Hg2P2Se6 (P-1)
functional: r²SCAN
hole effective mass in the heaviest direction: 3.43 mₑ
energy separation between the highest and second-highest valence bands at the VBM k-point: 0.20 eV
minimum CB to CB+1 separation ΔE_min around the CBM: 0.35 eV
smallest separation ΔE_min to the next band for near-edge hole states: 0.13 eV
in-plane m*h,min (r²SCAN): 0.31 mₑ
in-plane m*h,max/m*h,min (r2SCAN): 7.2